According to HSE06 on r²SCAN geometries, a Zn atom (bonded to 3 O; to 4 O without the defect; 2.63 Å from the defect) at an O vacancy (charge +2; the missing O was bonded to 1 Ga and 3 Zn; nearest metals Zn at 2.4 Å, Zn at 2.5 Å, Zn at 2.6 Å, Ga at 2.7 Å and In at 3.1 Å) in amorphous In-Ga-Zn oxide (In:Ga:Zn = 3:2:1) (remark: such values missed their lab check; a learned potential made the glass) has a ⁶⁷Zn quadrupole coupling constant (C_Q) of 58.5 MHz.